Computed values

We ran r2SCAN on HSE06 geometries on the hydrogen–hydrogen complex (H_i–H_i) in rutile titanium(IV) oxide (P42/mnm) (charge +1, spin 1/2, about C1 symmetry, nucleus: Ti with 6 O at 1.87 to 2.03 Å, 2.87 Å from the atom with the most spin) (remark: hardly checked against measurements for such a metal; this charge is never the stable one; much of the isotropic part may be the PAW potential's error; the orbital term is left out, and may be large; in a test radical the isotropic part was over 25% off the all-electron value) and found that its ⁴⁷Ti Fermi contact term a_iso is 1.37 MHz.